Calculated properties

HSE06 hybrid DFT predicts that interstitial Si near the interface of HfO2/SiO2 on Si(001) (1.3 Å into the amorphous HfO2 from interface 2, the first interface of SiO2 with HfO2, bonded to 1 Hf + 3 O at charge +2, bonded to 3 O + 1 Si at charge 0) (remark: one site in one model; one charge is only metastable; includes a wider rearrangement of the stack; its depth differs with its charge; this method missed its lab check) has a +1/0 trap level above the silicon valence band edge of 1.20 eV, a depth of the (+1/0) transition level below the Si conduction band edge of -0.07 eV, a Fermi level above the amorphous SiO2 VBM at which charge states +1 and 0 have equal formation energy of 4.70 eV, a thermodynamic transition level (+1/0), energy below the conduction band minimum of amorphous SiO2 of 2.77 eV, a Fermi level above the amorphous HfO2 VBM at which charge states +1 and 0 have equal formation energy of 4.39 eV and a thermodynamic transition level (+1/0), energy below the conduction band minimum of amorphous HfO2 of 1.16 eV. HISS predicts that a near-interface V_O in the nitrided-SiO2-on-Si(001) system (4.0 Å from interface 1 in a-SiO2, coordinated by 2 Si) (remark: one site in one model; a metastable level in HSE06; the same calculation in HSE06 missed its lab check) has a +2/+1 trap level above the silicon valence band edge of 0.36 eV.